{"compound": "chromium vanadium oxide (CrV3O8)", "space_group": "P-1", "method": "r2SCAN+U", "incompressibility [GPa]": 167}
{"compound": "Ga2TeSe2", "space_group": "I41md", "method": "HSE06", "calculated band-gap energy [eV]": 2.52}
{"compound": "Li3CuBeS3", "space_group": "Cm", "method": "r2SCAN", "mean atomic volume [Å3/atom]": 15.3}
{"compound": "titanium vanadium nitride (TiV2N3)", "space_group": "Immm", "method": "r2SCAN", "density ρ [g/cc]": 5.77, "decomposition energy ΔEd (compound minus competing phases) [meV per atom]": 52, "E_coh [eV/atom]": 6.23, "density of states at the Fermi energy [per eV per atom]": 0.33}
{"compound": "AlSbO4", "space_group": "Cmmm", "method": "r2SCAN", "mean atomic volume [Å3/atom]": 10.2}
{"compound": "sodium tantalum tungsten nitride (NaTaWN4)", "space_group": "Pnma", "method": "r2SCAN+rVV10", "formation enthalpy [eV/atom]": -0.88}
{"compound": "manganese iron nitride (MnFeN)", "space_group": "Pmn21", "method": "r2SCAN", "mean atomic volume [Å3/atom]": 10.5}
{"compound": "Rb2VI4Cl2", "space_group": "C2/m", "method": "r2SCAN+U+rVV10", "remark": "the magnetic order is undecided", "total magnetic moment per atom [μB/atom]": 0.00}
{"compound": "yttrium niobium carbide (YNb3C3)", "space_group": "P-31m", "method": "r2SCAN", "total magnetic moment per atom [μB/atom]": 0.00}
{"compound": "scandium molybdenum oxide (ScMo3O6)", "space_group": "Ia-3", "method": "r2SCAN+U", "density ρ [g/cc]": 5.77, "decomposition energy ΔEd (compound minus competing phases) [meV per atom]": 103}
{"compound": "CaLaMgTaO6", "space_group": "P21", "method": "r2SCAN+U", "mean atomic volume [Å3/atom]": 12.3}
{"compound": "chromium zirconium selenide (Cr2ZrSe5)", "space_group": "Cmc21", "method": "r2SCAN+rVV10", "total magnetic moment per atom [μB/atom]": 0.75}
{"compound": "tantalum cobalt arsenide (TaCoAs2)", "space_group": "Pnma", "system": "(201) surface plane, spin-restricted", "method": "PBEsol", "specific surface energy [J m⁻²]": 1.05}
{"compound": "Rb4KBaMg8Ga8(NO)F48·2H2O", "space_group": "P1", "method": "HSE06", "calculated band-gap energy [eV]": 2.69}
{"compound": "RbLi(NO3)2", "space_group": "I-42d", "method": "r2SCAN", "total magnetic moment per atom [μB/atom]": 0.00}
{"compound": "LaHfFe2 intermetallic", "space_group": "I4/mmm", "method": "r2SCAN", "mean atomic volume [Å3/atom]": 20.8}